DFT results

Al₃Cu₂ (P3̄m1, No. 164), aluminum-site germanium (Ge_Al) (6-fold site), site fraction 1/18 by DFT (PBEsol) → substitution energy 0.87 eV
corundum-type V₂O₃, oxygen-site phosphorus (P_O), site fraction 1/24 by r2SCAN meta-GGA (remark: doubtful: the cells may be in different spin or electronic states, so their differences needn't come from the stated change) → substitution energy 6.59 eV
Cd2Hg2Se3Te (P3m1), Sb substituting for Se (next to 1 Cd and 3 Hg), 1 in 12 by DFT (PBEsol) → substitution energy 1.37 eV
Ag₈LaTe₆ (R3̄, No. 148), silver-site gold (Au_Ag) (7-fold site), site fraction 1/16 by PET-MAD-S 1.6 (machine-learned potential) → substitution energy 0.17 eV
Cu3AsS4 (Pmn21), Fe substituting for As, 1 in 4 by DFT (PBEsol) → substitution energy -0.60 eV
Zn₂CdSTe₂ (Imm2, No. 44), sulfur-site chlorine (Cl_S), site fraction 1/5 by PET-OMAD-S (machine-learned potential) → substitution energy 0.07 eV
SnGe₅ (P2₁/m, No. 11), tin-site silicon (Si_Sn), site fraction 1/8 by r2SCAN meta-GGA → substitution energy -0.10 eV
Ga₂In₂P₃As (Amm2, No. 38), indium-site aluminum (Al_In), site fraction 1/8 by HSE06 hybrid DFT (remark: doubtful: it includes the strain energy of another functional's geometry) → substitution energy -0.76 eV
Ir₃Zr₂Mg (P4/mmm, No. 123), iridium-site nickel (Ni_Ir) (next to 6 Ir, 4 Mg and 4 Zr), site fraction 1/12 by DFT-LDA (remark: doubtful: it includes the strain energy of another functional's geometry) → substitution energy 0.94 eV
CaGeP₂O₈ (C2/c, No. 15), germanium-site bismuth (Bi_Ge), site fraction 1/4 by HSE06 hybrid DFT → substitution energy 3.78 eV
Ta₂LaN₄ (Cmcm, No. 63), lanthanum-site yttrium (Y_La), site fraction 1/6 by r²SCAN+SOC (remark: doubtful: it includes the strain energy of another functional's geometry) → substitution energy -0.49 eV
AlPdLu (P31m, No. 157), palladium-site gold (Au_Pd) (6-fold site), site fraction 1/9 by HSE06 hybrid DFT → substitution energy 0.69 eV
CaRuFeSi2 (I-4m2), Cu substituting for Fe, 1 in 5 by DFT (PBEsol) → substitution energy -0.15 eV
Au₂Nb₃ (I4/mmm, No. 139), gold-site silver (Ag_Au), site fraction 1/10 by SevenNet-0 (machine-learned potential) → substitution energy 0.46 eV
Al₃Ni₂La (P6/mmm, No. 191), lanthanum-site strontium (Sr_La), site fraction 1/9 by DFT-LDA (remark: doubtful: it includes the strain energy of another functional's geometry) → substitution energy 1.08 eV
gupeiite (Fe₃Si), silicon-site cobalt (Co_Si), site fraction 1/8 by r²SCAN+rVV10 → substitution energy 0.57 eV
MgCu2Zn4 (I4/mmm), In substituting for Mg, 1 in 4 by r2SCAN meta-GGA → substitution energy 0.82 eV
C40 CrSi₂, chromium-site hafnium (Hf_Cr), site fraction 1/9 by DFT (PBEsol) → substitution energy 0.98 eV
ordered AlAs₀.₈₇₅Sb₀.₁₂₅ (Pmm2, No. 25), aluminum-site silicon (Si_Al) (site 6 of 6), site fraction 1/16 by HSE06 hybrid DFT (remark: doubtful: it includes the strain energy of another functional's geometry) → substitution energy 2.16 eV
ordered Cd₀.₅Hg₀.₅Se (I4̄2d, No. 122), selenium-site bromine (Br_Se), site fraction 1/16 by HSE06 hybrid DFT → substitution energy 0.31 eV
AlYO₃ perovskite, oxygen-site germanium (Ge_O) (5-fold site), site fraction 1/24 by r2SCAN meta-GGA → substitution energy 13.09 eV
ZnO, zinc-site tellurium (Te_Zn), site fraction 1/18 by DFT (PBEsol) → substitution energy 4.07 eV
Ga₂Co₂Ge (P3̄m1, No. 164), gallium-site tin (Sn_Ga), site fraction 1/12 by HSE06 hybrid DFT (remark: doubtful: it includes the strain energy of another functional's geometry) → substitution energy 0.46 eV
Ir₄LaB₄ (P4₂/n, No. 86), boron-site phosphorus (P_B), site fraction 1/16 by DFT (PBEsol) → substitution energy 0.51 eV